Simulation summary

Within SevenNet-l3i5 (machine-learned potential), Sn9Si7 (tin silicide) (No. 156) is found to have a shear modulus (Hill average) of 18.18 GPa, a Young's modulus (Hill average) of 48.74 GPa, an elastic constant C11 of 75.38 GPa, an elastic constant C12 of 37.53 GPa, an elastic constant C13 of 35.99 GPa and an elastic constant C33 of 88.59 GPa.
Within PET-OMat-S (machine-learned potential), Ni5Sn (Cmmm) is found to have a shear modulus (Hill average) of 64.74 GPa, a Young's modulus (Hill average) of 173.0 GPa, a Poisson's ratio (Hill average) of 0.336, a longitudinal speed of sound in a polycrystal of 5.287 km/s, a transverse speed of sound in a polycrystal of 2.628 km/s and an elastic Debye temperature of 381.7 K.
Within r2SCAN meta-GGA, InGaF6 (indium gallium fluoride) (No. 148) is found to have a shear modulus (Hill average) of 33.39 GPa, a Young's modulus (Hill average) of 75.34 GPa, an elastic constant C11 of 66.30 GPa, an elastic constant C12 of -9.44 GPa and an elastic constant C13 of 34.30 GPa.
Within vdW-DF-cx, 1T-platinum disulfide (No. 164) is found to have a shear modulus (Hill average) of 42.66 GPa, a Young's modulus (Hill average) of 102.2 GPa, an elastic constant C11 of 218.4 GPa, an elastic constant C12 of 66.31 GPa, an elastic constant C13 of 37.47 GPa and an elastic constant C33 of 30.00 GPa.
Within PET-OMat-S (machine-learned potential), intermetallic Co4RhNi (No. 187) is found to have a shear modulus (Hill average) of 102.2 GPa, a Young's modulus (Hill average) of 255.0 GPa, an elastic constant C11 of 318.8 GPa, an elastic constant C12 of 106.7 GPa, an elastic constant C13 of 79.95 GPa and an elastic constant C33 of 348.6 GPa.
Within PET-OMat-S (machine-learned potential), Ta2WSi2C5 (No. 156) is found to have a shear modulus (Hill average) of 69.54 GPa, a Young's modulus (Hill average) of 187.2 GPa, an elastic constant C11 of 315.0 GPa, an elastic constant C12 of 125.9 GPa, an elastic constant C13 of 138.7 GPa and an elastic constant C33 of 405.6 GPa.
Within r2SCAN meta-GGA, SrLiP (P63/mmc) is found to have a shear modulus (Hill average) of 39.65 GPa, a Young's modulus (Hill average) of 93.17 GPa, an elastic constant C11 of 109.7 GPa, an elastic constant C12 of 20.78 GPa and an elastic constant C13 of 23.92 GPa.
Within PET-OMat-S (machine-learned potential), intermetallic Pt2CuAl4 (No. 139) (cell parameters taken from Co2CuAl4) is found to have a shear modulus (Hill average) of 67.65 GPa, a Young's modulus (Hill average) of 182.8 GPa, an elastic constant C11 of 284.4 GPa, an elastic constant C12 of 135.0 GPa, an elastic constant C13 of 182.3 GPa and an elastic constant C33 of 277.1 GPa.
Sr2MoO5 (strontium molybdenum oxide) (No. 5) was studied in CHGNet 0.3.0 (machine-learned potential), where its shear modulus (Hill average) equals 17.33 GPa, its Young's modulus (Hill average) equals 46.58 GPa, its Poisson's ratio (Hill average) equals 0.344, its longitudinal speed of sound in a polycrystal equals 4.239 km/s, its transverse speed of sound in a polycrystal equals 2.068 km/s and its elastic Debye temperature equals 264.0 K.
Within MACE-MPA-0 (machine-learned potential), intermetallic MoCu2Co (No. 63) is found to have a shear modulus (Hill average) of 64.06 GPa, a Young's modulus (Hill average) of 173.0 GPa, a Poisson's ratio (Hill average) of 0.350, a longitudinal speed of sound in a polycrystal of 5.457 km/s, a transverse speed of sound in a polycrystal of 2.619 km/s and an elastic Debye temperature of 377.4 K.
Na2ZnGeTe4 (No. 82) was studied in PET-OMat-S (machine-learned potential), where its shear modulus (Hill average) equals 6.99 GPa, its Young's modulus (Hill average) equals 18.79 GPa, its elastic constant C11 equals 43.12 GPa, its elastic constant C12 equals 15.06 GPa, its elastic constant C13 equals 17.88 GPa and its elastic constant C33 equals 17.40 GPa.
Within PET-MAD-S 1.6 (machine-learned potential), Pt6Al8Si (R-3) is found to have a shear modulus (Hill average) of 74.58 GPa, a Young's modulus (Hill average) of 191.1 GPa, an elastic constant C11 of 238.8 GPa, an elastic constant C12 of 97.13 GPa, an elastic constant C13 of 95.65 GPa and an elastic constant C33 of 258.2 GPa.
Within MACE-MPA-0 (machine-learned potential), SrNi2Ga2 (Fddd) is found to have a shear modulus (Hill average) of 15.14 GPa, a Young's modulus (Hill average) of 41.83 GPa, an energy relative to the I4/mmm structure of -14.90 meV/atom, a Poisson's ratio (Hill average) of 0.381, a longitudinal speed of sound in a polycrystal of 3.653 km/s and a transverse speed of sound in a polycrystal of 1.599 km/s.
FrKNaAuTe2 (P3m1) was studied in PET-MAD-S 1.6 (machine-learned potential), where its shear modulus (Hill average) equals 11.56 GPa, its Young's modulus (Hill average) equals 29.43 GPa, its elastic constant C11 equals 50.10 GPa, its elastic constant C12 equals 23.07 GPa, its elastic constant C13 equals 10.71 GPa and its elastic constant C33 equals 24.11 GPa.
C2N2Se3 (Pnma) (on the lattice of C2N2S3) was studied in r2SCAN+D3(BJ), where its shear modulus (Hill average) equals 10.25 GPa, its Young's modulus (Hill average) equals 27.19 GPa and its Poisson's ratio (Hill average) equals 0.326.
Within SevenNet-l3i5 (machine-learned potential), MgSc3S (Cmcm) is found to have a shear modulus (Hill average) of 25.71 GPa, a Young's modulus (Hill average) of 69.48 GPa, a Poisson's ratio (Hill average) of 0.351, a longitudinal speed of sound in a polycrystal of 6.179 km/s, a transverse speed of sound in a polycrystal of 2.958 km/s and an elastic Debye temperature of 355.5 K.